Calculated properties

Compound & Symmetry & Theory & Result \\
\hline
MnCoNiGa & F-43m & DFT (r2SCAN) & Mn 3d PDOS per atom integrated over occupied states 5.7; E$_F$-referenced center of mass of the occupied Mn 3d partial DOS -2.49 eV; Co 3d PDOS per atom integrated over occupied states 7.9; E$_F$-referenced center of mass of the occupied Co 3d partial DOS -2.01 eV; Ni 3d PDOS per atom integrated over occupied states 8.8; E$_F$-referenced center of mass of the occupied Ni 3d partial DOS -2.34 eV \\
Sn$_2$In$_2$LaBa & P-3m1 & DFT (r2SCAN) & Sn 5p PDOS per atom integrated over occupied states 2.9; E$_F$-referenced center of mass of the occupied Sn 5p partial DOS -2.29 eV \\
Sc$_2$BaAs$_2$ & I4/mmm & r²SCAN+rVV10 & As 4p PDOS per atom integrated over occupied states 4.3; E$_F$-referenced center of mass of the occupied As 4p partial DOS -3.03 eV \\
TaSrNaS$_4$ & P2$_1$/m & r²SCAN+rVV10 & Ta 5d PDOS per atom integrated over occupied states 3.7; S 3p PDOS per atom integrated over occupied states 4.8; sulfur 3p band centre (filled states only, valence band top at zero) -1.84 eV \\
Rh$_3$RuLa$_2$ & P6$_3$/mmc & DFT (r2SCAN) & La 5d PDOS per atom integrated over occupied states 2.2; E$_F$-referenced center of mass of the occupied La 5d partial DOS -2.51 eV; La 4f PDOS per atom integrated over occupied states 0.2; E$_F$-referenced center of mass of the occupied La 4f partial DOS -1.70 eV; Ru 4d PDOS per atom integrated over occupied states 7.2; E$_F$-referenced center of mass of the occupied Ru 4d partial DOS -2.09 eV \\
Cu$_2$ScY & P4/mmm & DFT (r2SCAN) & Y 4d PDOS per atom integrated over occupied states 2.3; E$_F$-referenced center of mass of the occupied Y 4d partial DOS -1.93 eV; Sc 3d PDOS per atom integrated over occupied states 1.9; E$_F$-referenced center of mass of the occupied Sc 3d partial DOS -1.88 eV; Cu 3d PDOS per atom integrated over occupied states 9.7; E$_F$-referenced center of mass of the occupied Cu 3d partial DOS -3.25 eV \\
SnY$_2$F$_8$ & C2/m & DFT (r2SCAN) & F 2p PDOS per atom integrated over occupied states 5.6; fluorine 2p band centre (filled states only, valence band top at zero) -3.95 eV \\
Zn$_2$NaRb$_3$F$_9$ & P-3m1 & DFT (r2SCAN) & Rb 4p PDOS per atom integrated over occupied states 6.0; E$_F$-referenced center of mass of the occupied Rb 4p partial DOS -7.16 eV; Zn 3d PDOS per atom integrated over occupied states 9.8; E$_F$-referenced center of mass of the occupied Zn 3d partial DOS -4.04 eV; F 2p PDOS per atom integrated over occupied states 5.8; E$_F$-referenced center of mass of the occupied F 2p partial DOS -1.81 eV \\
SnNi$_{14}$Ta & P4/mmm & DFT (r2SCAN) & Sn 5p PDOS per atom integrated over occupied states 3.1; E$_F$-referenced center of mass of the occupied Sn 5p partial DOS -4.87 eV \\
tetragonal perovskite VZnBi$_2$O$_6$ & - & r²SCAN+U & V 3d PDOS per atom integrated over occupied states 3.0; vanadium 3d band centre (filled states only, valence band top at zero) -3.47 eV; O 2p PDOS per atom integrated over occupied states 5.0; oxygen 2p band centre (filled states only, valence band top at zero) -3.70 eV \\
BiRhSr & Pnma & r²SCAN+rVV10 & Rh 4d PDOS per atom integrated over occupied states 8.7; E$_F$-referenced center of mass of the occupied Rh 4d partial DOS -1.84 eV; Bi 6s PDOS per atom integrated over occupied states 1.7; E$_F$-referenced center of mass of the occupied Bi 6s partial DOS -11.18 eV; Bi 6p PDOS per atom integrated over occupied states 3.8; E$_F$-referenced center of mass of the occupied Bi 6p partial DOS -2.95 eV \\
SrLa4Au5 & P4/mmm & DFT (r2SCAN) & La 5d PDOS per atom integrated over occupied states 2.2; E$_F$-referenced center of mass of the occupied La 5d partial DOS -2.42 eV; La 4f PDOS per atom integrated over occupied states 0.2; E$_F$-referenced center of mass of the occupied La 4f partial DOS -2.14 eV; Au 5d PDOS per atom integrated over occupied states 9.6; E$_F$-referenced center of mass of the occupied Au 5d partial DOS -4.80 eV \\
Sc4RhPd2Zn & R-3m & DFT (r2SCAN) & Zn 3d PDOS per atom integrated over occupied states 9.9; E$_F$-referenced center of mass of the occupied Zn 3d partial DOS -7.44 eV \\
Rh$_3$Ni$_2$Cr$_3$ & Immm & DFT (r2SCAN) & Cr 3d PDOS per atom integrated over occupied states 4.9; E$_F$-referenced center of mass of the occupied Cr 3d partial DOS -2.05 eV; Ni 3d PDOS per atom integrated over occupied states 8.8; E$_F$-referenced center of mass of the occupied Ni 3d partial DOS -1.93 eV; Rh 4d PDOS per atom integrated over occupied states 8.3; E$_F$-referenced center of mass of the occupied Rh 4d partial DOS -3.00 eV \\
Ga$_4$La & I4/mmm & DFT (r2SCAN) & La 5d PDOS per atom integrated over occupied states 2.0; E$_F$-referenced center of mass of the occupied La 5d partial DOS -3.03 eV; La 4f PDOS per atom integrated over occupied states 0.2; E$_F$-referenced center of mass of the occupied La 4f partial DOS -1.48 eV; Ga 4s PDOS per atom integrated over occupied states 1.0; E$_F$-referenced center of mass of the occupied Ga 4s partial DOS -7.00 eV \\
InAu$_6$Ba$_2$Si & R-3m & DFT (r2SCAN) & In 5p PDOS per atom integrated over occupied states 2.9; E$_F$-referenced center of mass of the occupied In 5p partial DOS -2.98 eV; Si 3p PDOS per atom integrated over occupied states 3.3; E$_F$-referenced center of mass of the occupied Si 3p partial DOS -4.41 eV \\
CdAg$_2$SiO$_4$ & I-4 & DFT (r2SCAN) & Ag 4d PDOS per atom integrated over occupied states 9.9; silver 4d band centre (filled states only, valence band top at zero) -2.52 eV; Cd 4d PDOS per atom integrated over occupied states 9.9; cadmium 4d band centre (filled states only, valence band top at zero) -7.83 eV; Si 3p PDOS per atom integrated over occupied states 0.9; silicon 3p band centre (filled states only, valence band top at zero) -5.06 eV \\
CsTe$_4$ & P2$_1$/c & r²SCAN+rVV10 & Cs 5p PDOS per atom integrated over occupied states 6.0; cesium 5p band centre (filled states only, valence band top at zero) -9.00 eV; Te 5s PDOS per atom integrated over occupied states 1.9; tellurium 5s band centre (filled states only, valence band top at zero) -11.24 eV; Te 5p PDOS per atom integrated over occupied states 4.2; tellurium 5p band centre (filled states only, valence band top at zero) -2.80 eV \\
SrNi2SnSb & P4/nmm & DFT (r2SCAN) & Ni 3d PDOS per atom integrated over occupied states 9.0; E$_F$-referenced center of mass of the occupied Ni 3d partial DOS -1.69 eV; Sn 5s PDOS per atom integrated over occupied states 1.5; E$_F$-referenced center of mass of the occupied Sn 5s partial DOS -7.64 eV; Sn 5p PDOS per atom integrated over occupied states 3.1; E$_F$-referenced center of mass of the occupied Sn 5p partial DOS -3.04 eV \\
LaY2Co & Cmcm & DFT (r2SCAN) & Co 3d PDOS per atom integrated over occupied states 7.9; E$_F$-referenced center of mass of the occupied Co 3d partial DOS -1.64 eV \\
CuInO$_5$P & Pnma & DFT (r2SCAN) & P 3p PDOS per atom integrated over occupied states 1.0; phosphorus 3p band centre (filled states only, valence band top at zero) -5.93 eV; O 2p PDOS per atom integrated over occupied states 5.0; oxygen 2p band centre (filled states only, valence band top at zero) -3.56 eV \\
NpTl$_3$S$_3$ & P2$_1$/m & r²SCAN+rVV10 & S 3p PDOS per atom integrated over occupied states 4.5; E$_F$-referenced center of mass of the occupied S 3p partial DOS -3.67 eV \\
double perovskite RuYbBa$_2$O$_6$ & - & DFT (r2SCAN) & Ba 5p PDOS per atom integrated over occupied states 5.9; barium 5p band centre (filled states only, valence band top at zero) -11.27 eV; Yb 5d PDOS per atom integrated over occupied states 1.4; ytterbium 5d band centre (filled states only, valence band top at zero) -3.42 eV; Yb 4f PDOS per atom integrated over occupied states 13; ytterbium 4f band centre (filled states only, valence band top at zero) -1.65 eV \\
SnY$_6$Se$_3$S$_2$ & C2/m & DFT (r2SCAN) & Y 4d PDOS per atom integrated over occupied states 2.1; Sn 5s PDOS per atom integrated over occupied states 1.3; E$_F$-referenced center of mass of the occupied Sn 5s partial DOS -7.75 eV; Sn 5p PDOS per atom integrated over occupied states 3.2; E$_F$-referenced center of mass of the occupied Sn 5p partial DOS -2.01 eV; Se 4p PDOS per atom integrated over occupied states 4.7 \\